DFT results

CsRbTe [P4/nmm], +3% biaxial strain in the (001) plane, other dimensions held; DFT-HSE06; theoretical direct gap E_g,dir 2.532 eV